Compound & Space group & Case & Theory & E$_{form}$ [eV] \\
\hline
ordered GaAs$_{0.25}$Sb$_{0.75}$ & #38 & neutral As monovacancy (VAs), 32-atom supercell, referenced to the pure elements & DFT-PBE & 2.77 \\